First-principles data

At the DD-PBE0 on HSE06 geometries level, F on O's site next to a vacancy of O in hexagonal La2O3 [P-3m1] (charge -3, spin 1, on the O site with 6 La at a mean 2.73 Å and the O site with 4 La at a mean 2.39 Å, about C1 symmetry, nucleus: La with 6 O at 2.41 to 2.94 Å, 3.71 Å from the atom with the most spin) (remark: hardly checked against measurements for such a metal; the ground state is unsure; the orbital term is left out, and may be large; the isotropic part lacks core polarization) shows a ¹³⁹La Fermi contact hyperfine coupling of -12.8 MHz and an anisotropic ¹³⁹La hyperfine coupling constant b (A∥ = a + 2b) of -3.36 MHz.
According to DD-PBE0 on HSE06 geometries, the (La$_\text{Zr}$–La$_\text{Zr}$) defect complex in baddeleyite (zirconia) (charge -1, spin 1/2, about C1 symmetry, nucleus: La with 7 O at 2.25 to 2.44 Å, part of the defect, 4.38 Å from the atom with the most spin) (remark: this charge is never the stable one; the isotropic part lacks core polarization) has a ¹³⁹La Fermi contact hyperfine coupling of 9.69 MHz and an anisotropic ¹³⁹La hyperfine coupling constant b (A∥ = a + 2b) of 3.48 MHz.